Calculated properties

formula; symmetry; system; method; density of states within about 0.4 eV of the Fermi energy [states/eV per atom]
Ni5Cu3In4; P3m1; at 16 GPa; DFT-r2SCAN; 0.473